GGA-PBEsol run on ordered Ta₀.₇₅Nb₀.₂₅N (Pmm2) finished: lowest optical phonon frequency at Γ (imaginary shown as negative) = 157.7 1/cm
r2SCAN meta-GGA run on FePdPt₂ (P4/mmm), +0.75% [110] uniaxial strain finished: N(E) within ~0.2 eV of EF = 0.653 states/eV per atom, maximum local spin moment = 3.571 μB, strain energy per atom = 0.584 meV/atom, axial stress under uniaxial loading (tensile positive) = 1.732 GPa
GGA-PBEsol run on γ2′-CdAu, lattice fixed to that of ZrAu finished: electron-phonon coupling strength λ = 0.508, electronic MFP λe (T = 300 K) = 11.52 nm
PET-OMat-S (machine-learned potential) run on K₂RuO₂F (P-3m1) finished: C44 = 38.99 GPa, Hill-averaged Poisson ratio = 0.290, longitudinal sound velocity vl (polycrystalline) = 5.476 km/s, transverse wave speed cT in a polycrystalline solid = 2.979 km/s, ΘD (elastic) = 405.2 K
r2SCAN meta-GGA run on Ge₄SSe₂Te (P4mm) finished: mh* (harmonic average over directions) = 0.102 m0
PET-OMat-S (machine-learned potential) run on ZrAuIn (P63mc) finished: formation energy = -0.45 eV atom⁻¹
GFN1-xTB (tight binding) run on Ga₃P₂As (P3m1), +1.5% biaxial strain parallel to (0001) finished: average volume per atom = 23.5 Å^3/atom
GW (G0W0 from r²SCAN) run on BeTe (beryllium telluride) (P4₂/mnm) finished: calculated band gap = 3.03 eV [expt.: BeTe (F-43m): band gap 2.8 eV (indirect)]
r2SCAN meta-GGA run on TiMoSi₂ (Pmm2) finished: N(E) within ~0.2 eV of EF = 0.429 states/eV per atom, mean Fermi speed = 5.542 10⁵ m/s, ħω_p (directional average) = 5.444 eV, directionally averaged resistivity–mean free path product = 11.13 10⁻¹⁶ Ω m²
PBEsol+U+SOC run on BeZnSeTe (Pmm2) finished: calculated lowest direct bandgap = 1.332 eV
r²SCAN+D3(BJ) run on C4O6 (P21/c) (remark: doubtful) finished: lattice parameter a = 4.740 angstrom, lattice parameter c = 9.126 angstrom
r2SCAN meta-GGA run on AgCu2SbTe4 (I-42m) finished: D_calc = 6.091 g/cc, average distance from each atom to its closest neighbor = 2.625 angstrom, lattice parameter a = 6.220 angstrom, lattice parameter c = 12.22 angstrom, average of the 4 shortest interatomic distances from the Sb site = 2.819 angstrom